ZnP₂ (space group Pna2₁, #33) by PET-MAD-S 1.6 (machine-learned potential) => formation energy -0.3 eV/atom [expt.: ZnP2 (phase not stated): formation enthalpy -101.7 kJ/mol (298 K)]
TaW4 (space group I4/m) by optB88-vdW => formation energy -0.1 eV/atom
antifluorite Rh₂As by HSE06 => formation energy -0.7 eV/atom
CoAgCu3 (space group R3m) by vdW-DF-C09 (remark: doubtful: it includes the strain energy of another functional's geometry) => formation energy 0.2 eV/atom
YInGaAlN₄ (space group Pm, #6) by r2SCAN => formation energy -0.9 eV/atom
Cs₃Ga₃Sb₂AsH₃ (space group R3, #146) by optB88-vdW => formation energy -0.4 eV/atom
NaMg4PAs2 (space group P4/mmm) by r2SCAN => formation energy -0.7 eV/atom
Zn3V2O8 (space group P-1) by OFR2 (remark: doubtful: it includes the strain energy of another functional's geometry) => formation energy -2.0 eV/atom
V₄Rh (space group C2/m, #12) by RPA@r2SCAN => formation energy -0.2 eV/atom
Cd₂Si₂P₃As (space group C2, #5) by PBEsol => formation energy -0.2 eV/atom
CdSiN₂ (space group I4̄2d, #122) by LDA (remark: doubtful: it includes the strain energy of another functional's geometry) => formation energy -1.1 eV/atom
Sc2InGaS6 (space group Pm) by r2SCAN+D3(BJ) => formation energy -1.5 eV/atom
Sr₃Ga₂As₄ (space group C2/c, #15) by r2SCAN+D3(BJ) => formation energy -1.1 eV/atom
Sn3Se2Te (space group C2/c) by AM05 (remark: doubtful: it includes the strain energy of another functional's geometry) => formation energy -0.4 eV/atom
NbAu (space group Cmme, #67) by PBEsol => formation energy -0.1 eV/atom
LiNbRhTl (space group F-43m) by RPA@r2SCAN => formation energy -0.2 eV/atom
Zn₃PdAg (space group C2/c, #15) by PET-OMat-S (machine-learned potential) => formation energy -0.2 eV/atom
AgTlGeF₆ (space group P312, #149) by HSE06 => formation energy -2.2 eV/atom
Ti₂Zr₂BiSb (space group Cmcm, #63) by r2SCAN => formation energy -0.4 eV/atom
SrZnAs (space group C2/m) by PBEsol => formation energy -0.8 eV/atom
LiTl₄Br₃I₂ (space group C2/m, #12) by HSE06 => formation energy -1.0 eV/atom
Y₂In₃Ga₃N₈ (space group P3m1, #156) by HSE06 => formation energy -0.5 eV/atom
K₂NbO₃F (space group I4mm, #107) by r2SCAN => formation energy -2.8 eV/atom
Ag₂Cu₂TiTe₄ (space group I4̄2m, #121) by r2SCAN => formation energy -0.4 eV/atom
Li2UO4 (space group I4/mmm) by r2SCAN => formation energy -2.7 eV/atom [expt.: Li2UO4 (Pnma): formation enthalpy -2.9141 eV/atom (298.15 K)]
CaCu₄In (space group F4̄3m, #216) by SevenNet-0 (machine-learned potential) => formation energy -0.2 eV/atom
Fe₂O₃ (space group R3̄c, #167) by RPA@r2SCAN (remark: doubtful: the run may have ended in a false, metastable or unconverged electronic or spin state) => formation energy -1.3 eV/atom [expt.: formation enthalpy -824.2 kJ/mol (α, 298 K)]
Nb₄S₇Se (space group Cm, #8) by rVV10 => formation energy -1.1 eV/atom
PbGe₂Si₅ (space group P3m1, #156) by SCAN (remark: doubtful: it includes the strain energy of another functional's geometry) => formation energy 0.2 eV/atom
Na₄Br₂IClF₄ (space group Amm2, #38) by r2SCAN+SOC => formation energy -1.9 eV/atom
Ba₂CaMgZn₂Se₆ (space group C2/m, #12) by WC (remark: doubtful: it includes the strain energy of another functional's geometry) => formation energy -1.5 eV/atom
PdAgO₂ (space group P6₃/mmc, #194) by MACE-MPA-0 (machine-learned potential) => formation energy -0.4 eV/atom